When Tm2Ge2O7 [P41212] is calculated with r2SCAN meta-GGA, the isochoric specific heat at 298 K is 0.343 J/(g K).
We ran r2SCAN+rVV10 on hexagonal Ge3Sb2O9 [P6_3/m] and found that its isochoric specific heat at 298 K is 0.427 J/(g K).
We ran r2SCAN meta-GGA on tetragonal Cu4TiSe4 [I-42m] and found that its isochoric specific heat at 298 K is 0.343 J/(g K).
When Ag2MgSnSe4 [I-4] is calculated with r2SCAN+rVV10, the isochoric specific heat at 298 K is 0.282 J/(g K).
When monoclinic C2H3N3S [P2_1/c] is calculated with r2SCAN+rVV10, the isochoric specific heat at 298 K is 0.969 J/(g K).
When Ca3Mn(SO4)2(OH)6·3H2O [P63/mmc] is calculated with r2SCAN+U, the isochoric specific heat at 298 K is 0.938 J/(g K).
When orthorhombic CdZn4Se4S [Imm2] is calculated with r2SCAN meta-GGA, the isochoric specific heat at 298 K is 0.326 J/(g K).
When orthorhombic LaCrS3 [Pnma] is calculated with r2SCAN meta-GGA, the isochoric specific heat at 298 K is 0.394 J/(g K).
We ran r2SCAN+rVV10 on orthorhombic Sr2ScGaSe5 [Cmc2_1] and found that its isochoric specific heat at 298 K is 0.313 J/(g K).
We ran r2SCAN+U on rhombohedral MgNiF6 [R-3] and found that its isochoric specific heat at 298 K is 0.786 J/(g K).
We ran r2SCAN+rVV10 on SnBr2 [Pnma] and found that its isochoric specific heat at 298 K is 0.264 J/(g K).
When monoclinic Ge2P2S6 [Pc] is calculated with r2SCAN+rVV10, the isochoric specific heat at 298 K is 0.537 J/(g K).
We ran r2SCAN meta-GGA on tetragonal Hf2RuPdSb2 [I-42d] and found that its isochoric specific heat at 298 K is 0.177 J/(g K).
We ran r2SCAN meta-GGA on hexagonal SrIn2N2 [P6_3/mmc] and found that its isochoric specific heat at 298 K is 0.311 J/(g K).
When MgZn4O5 [P3m1] is calculated with r2SCAN meta-GGA, the isochoric specific heat at 298 K is 0.534 J/(g K).
When monoclinic RbGaCr2O8 [C2/m] is calculated with r2SCAN meta-GGA, the isochoric specific heat at 298 K is 0.562 J/(g K).
When monoclinic Co(VO)2(PO4)2 [P2_1/c] is calculated with r2SCAN+U, the isochoric specific heat at 298 K is 0.646 J/(g K).
We ran r2SCAN meta-GGA on monoclinic Sr2Cu(BO3)2 [C2/m] and found that its isochoric specific heat at 298 K is 0.527 J/(g K).
When monoclinic AgSeO4 [C2/c] is calculated with r2SCAN meta-GGA, the isochoric specific heat at 298 K is 0.447 J/(g K).
When triclinic KAu(IO3)4 [P1] is calculated with r2SCAN meta-GGA, the isochoric specific heat at 298 K is 0.374 J/(g K).
We ran r2SCAN+U on ZnNiO2 [R-3m] and found that its isochoric specific heat at 298 K is 0.532 J/(g K).
We ran r2SCAN+rVV10 on tetragonal Ba2Sr2BiSbO [I4mm] and found that its isochoric specific heat at 298 K is 0.212 J/(g K).
We ran r2SCAN+rVV10 on monoclinic Al2GeBr8 [C2/m] and found that its isochoric specific heat at 298 K is 0.336 J/(g K).
We ran r2SCAN+rVV10 on monoclinic Ge(BF4)2 [C2] and found that its isochoric specific heat at 298 K is 0.780 J/(g K).
We ran r2SCAN+U+rVV10 on CsTiI3 [C2/c] and found that its isochoric specific heat at 298 K is 0.218 J/(g K).
We ran r2SCAN meta-GGA on tetragonal ZnInAlS4 [I-4] and found that its isochoric specific heat at 298 K is 0.458 J/(g K).
We ran r2SCAN+rVV10 on triclinic Ca(H2SO4)2(HSO4)2 [P-1] and found that its isochoric specific heat at 298 K is 0.830 J/(g K).
When Cs2NaScP2 [Ibam] is calculated with r2SCAN+rVV10, the isochoric specific heat at 298 K is 0.356 J/(g K).
When orthorhombic YSO [Pnma] is calculated with r2SCAN meta-GGA, the isochoric specific heat at 298 K is 0.506 J/(g K).
When tetragonal MgBeSi2P4 [I-4] is calculated with r2SCAN meta-GGA, the isochoric specific heat at 298 K is 0.744 J/(g K).
We ran r2SCAN meta-GGA on Cd2UO5 [C2/c] and found that its isochoric specific heat at 298 K is 0.305 J/(g K).
We ran r2SCAN+rVV10 on trigonal SnP2O6F2 [P-3] and found that its isochoric specific heat at 298 K is 0.564 J/(g K).